Computed values

Q: What does vdW-DF2 give for AlV₄ [Fmmm, orthorhombic] (remark: doubtful: it includes the strain energy of another functional's geometry)?
A: The ΔH_f is -0.06 eV/atom.